First-principles data

r2SCAN meta-GGA predicts that NaLiHfO3 in No. 15 has a mean atomic volume of 11.2 Å³/atom.
r2SCAN+rVV10 shifted to the HSE06 gap predicts that ordered Sn0.25Ge0.75Se in No. 6 has a long-wavelength refractive index of 3.62, a high-frequency relative permittivity of 13.1, a RI at 589 nm of 4.88, a birefringence Δn at long wavelengths of 0.141, a Δn at 589 nm of 0.490 and an optical absorption edge at 1 μm⁻¹ (direct transitions only) of 1.57 eV.